formula	space group	functional	result
Cs2MnP2O7	Pnma	r2SCAN+U	nearest neighbours (P–O) 1.50 Å; nearest neighbours (Mn–O) 2.06 Å; nearest neighbours (Cs–O) 2.89 Å
Ti2CrPd	P4/mmm	r2SCAN meta-GGA	plasma frequency 4.38 eV; rms Fermi velocity 4.20 ×10⁵ m/s; resistivity times mean free path 11.7 ×10⁻¹⁶ Ω m²; lowest plasma frequency 3.14 eV; highest plasma frequency 4.89 eV; resistivity times mean free path along best axis 9.66 ×10⁻¹⁶ Ω m²